Simulation summary

- K4SnO (space group F-43m, cubic), (311) slab: PET-MAD, on structures that it relaxed and DFT didn't (remark: on the second side of (311), N next to K, H to O) machine-learned force field (MLFF) energy of side-by-side NH3 dissociation products at MLFF-optimized geometries -1.20 eV
- RbSbTeO6 (space group P-31c): r²SCAN atomic volume 16.9 Å^3/atom